Calculated properties

| Formula | Case | Method | Remark | Result |
|---|---|---|---|---|
| OH-terminated amorphous Al₂O₃ (7.2 OH nm⁻²) | reaction [C8H17S]* + MoCl5 → Cl* + [C8H17S]MoCl4 at a full inhibitor layer of 1-octanethiol (bound by OctSH + OH* → C8H17S* + H2O; 4.5 per nm²), less one molecule per cell,, A = 1.11 nm², P = 10 Pa | transition-state theory on r²SCAN+rVV10 | not checked against measurements; in the adsorbed product the ligand only bridges to the surface; one patch of a glass that a learned potential made; the slab has a lower form; with estimated vibrations | E_a,des of the gaseous product at 400 °C (Arrhenius) 1.17 eV; log10 of the product desorption prefactor in s⁻¹ (400 °C) 21.7; base-10 logarithm of the product desorption rate constant in s⁻¹ at 400 °C 13.0 |
| amorphous HfO2 with 6.7 OH per nm² | reaction OH* + FC6H4NH2 → C6H5FN* + H2O, 1.19 nm² cell, gas at 10 Pa | transition-state theory on ωB97M-V//r²SCAN+rVV10 | not checked against measurements; one patch of a glass that a learned potential made | E_a,des of the gaseous product at 250 °C (Arrhenius) 0.83 eV; base-10 logarithm of the product desorption rate constant in s⁻¹ at 250 °C 8.8 |
| OH-terminated amorphous SiO₂ (4.1 OH nm⁻²) | reaction O-H* + Hf(OiPr)4 → O-Hf(OiPr)3* + iPrOH (Hf(OiPr)4 = tetraisopropoxohafnium) at a full inhibitor layer of bis(dimethylamino)dimethylsilane (bound by SiMe2(NMe2)2 + H* → SiC4H12N* + C2H7N; 2.1 per nm²), less one molecule per cell,, A = 1.45 nm², P = 10 Pa | transition-state theory on rev-vdW-DF2//r²SCAN+rVV10 | not checked against measurements; one patch of a glass that a learned potential made; the reference layer relaxed to a lower form; the separated products may be too high; the slab has a lower form; with estimated vibrations | E_a,des of the gaseous product at 250 °C (Arrhenius) 0.73 eV; base-10 logarithm of the product desorption rate constant in s⁻¹ at 250 °C 10.5 |
| hydroxylated monoclinic ZrO2(-111), with 4.5 bridging OH per nm² | reaction OH* + BuSH → SBu* + H2O (BuSH = butanethiol), 1.33 nm² cell, gas at 10 Pa | transition-state theory on ωB97M-V//r²SCAN+rVV10 | not checked against measurements | E_a,des of the gaseous product at 250 °C (Arrhenius) 1.01 eV; base-10 logarithm of the product desorption rate constant in s⁻¹ at 250 °C 6.7 |
| OH-terminated amorphous Ta₂O₅ (4.7 OH nm⁻²) | reaction O-H* + Hf(OiPr)4 → O-Hf(OiPr)3* + iPrOH (Hf(OiPr)4 = tetraisopropoxohafnium), A = 1.27 nm², P = 10 Pa | transition-state theory on optB88-vdW//r²SCAN+rVV10 | not checked against measurements; an upper limit; one patch of a glass that a learned potential made; the path is probably at a poor site; the slab has a lower form | E_a,des of the gaseous product at 250 °C (Arrhenius) 0.58 eV; base-10 logarithm of the product desorption rate constant in s⁻¹ at 250 °C 11.5 |
| Cu₂O(100) with 5.6 bridging OH/nm² (model of native copper oxide) | reaction O-H* + TiCl4 → O-TiCl3* + HCl, A = 1.43 nm², P = 10 Pa | transition-state theory on HSE06-D3(BJ)//r²SCAN+rVV10 | not checked against measurements; other bonds change too; with estimated vibrations | E_a,des of the gaseous product at 250 °C (Arrhenius) 0.58 eV; base-10 logarithm of the product desorption rate constant in s⁻¹ at 250 °C 10.0 |
| (0001) surface of β-Si₃N₄ with 6.0 OH and 6.0 NH groups per square nanometre | reaction O-H* + Ru(EtCp)(dmpd) → O-Ru(EtCp)* + Hdmpd (Ru(EtCp)(dmpd) = (2,4-dimethylpentadienyl)(ethylcyclopentadienyl)ruthenium), A = 1.50 nm², P = 10 Pa | transition-state theory on r²SCAN+rVV10 | not checked against measurements; the slab has a lower form | E_a,des of the gaseous product at 250 °C (Arrhenius) 1.57 eV; log10 of the product desorption prefactor in s⁻¹ (250 °C) 20.9; base-10 logarithm of the product desorption rate constant in s⁻¹ at 250 °C 5.8 |
| (0001)-oriented hexagonal La₂O₃ with a hydroxyl-terminated surface carrying 10.0 OH sites per nm² | reaction OH* + aniline → NHPh* + H2O, A = 1.20 nm², P = 10 Pa | transition-state theory on HSE06-D3(BJ)//r²SCAN+rVV10 | not checked against measurements; the slab has a lower form; the surface has many forms, and lower ones may exist | E_a,des of the gaseous product at 250 °C (Arrhenius) 1.30 eV; base-10 logarithm of the product desorption rate constant in s⁻¹ at 250 °C 4.3 |
| OH-terminated amorphous TiO₂ (4.1 OH nm⁻²) | reaction O-H* + HfCl4 → O-HfCl3* + HCl at a full inhibitor layer of trimethoxy(propyl)silane (bound by Si(nPr)(OMe)3 + H* → SiC5H13O2* + CH4O; 2.0 per nm²), less one molecule per cell,, A = 1.46 nm², P = 10 Pa | transition-state theory on HSE06-D3(BJ)//r²SCAN+rVV10 | not checked against measurements; one patch of a glass that a learned potential made; with estimated vibrations | E_a,des of the gaseous product at 250 °C (Arrhenius) 0.52 eV; base-10 logarithm of the product desorption rate constant in s⁻¹ at 250 °C 10.8 |
| clean W(110) surface | reaction C11H19O2* + H2O → Hthd + OH* at a full inhibitor layer of 2,2,6,6-tetramethyl-3,5-heptanedione (enol) (bound by Hthd → C11H19O2* + ½ H2; 1.3 per nm²), A = 1.48 nm², P = 10 Pa | transition-state theory on r²SCAN+rVV10 | this method missed its lab check on layers' densities and losses | E_a,des of the gaseous product at 250 °C (Arrhenius) 2.93 eV; log10 of the product desorption prefactor in s⁻¹ (250 °C) 21.4; base-10 logarithm of the product desorption rate constant in s⁻¹ at 250 °C -6.8 |
| AlN(0001), with NH2 on three in four of the top Al atoms and NH3 on the rest | reaction N-H* + MoO2Cl2 → N-MoO2Cl* + HCl, 1.00 nm² cell, gas at 10 Pa | transition-state theory on HSE06-D3(BJ)//r²SCAN+rVV10 | not checked against measurements; other bonds change too; the adsorbed by-product has given its proton to another atom; the polar slab has an unscreened field | E_a,des of the gaseous product at 250 °C (Arrhenius) 0.86 eV; base-10 logarithm of the product desorption rate constant in s⁻¹ at 250 °C 8.3 |
| a-MoO₃ with 4.1 OH/nm² (Mo native oxide model) | reaction OH* + H2 → H* + H2O, A = 1.46 nm², P = 10 Pa | transition-state theory on optB88-vdW//r²SCAN+rVV10 | not checked against measurements; one patch of a glass that a learned potential made; other bonds change too | E_a,des of the gaseous product at 250 °C (Arrhenius) 0.77 eV; base-10 logarithm of the product desorption rate constant in s⁻¹ at 250 °C 9.5 |